Computed values

reactant-complex minimum on the gas-phase potential energy surface for HfCl$_4$ + cyclo[OSiH$_2$OSiH$_2$] → Hf(OSiH$_2$OSiH$_2$Cl)Cl$_3$, singlet; second reactant: a molecular model of a siloxane ring of two Si; surface modeled: silica by PW6B95-D3(BJ)//ωB97X-D3(BJ) (remark: not checked against measurements) => ΔH(298 K) relative to separated reactants -86.9 kJ/mol
isolated neutral Ba–Au diatomic system, classical trajectories on the repulsive branch of the lowest potential curve found, at the stated c.m. energy by scalar-relativistic r2SCAN (remark: not checked against measurements) => σ$_{MT}$(E = 100 eV) 5.81 Å², σ$_{MT}$(E = 300 eV) 3.88 Å², σ$_{MT}$(E = 1000 eV) 2.30 Å², σ$_{MT}$(E = 3000 eV) 1.29 Å²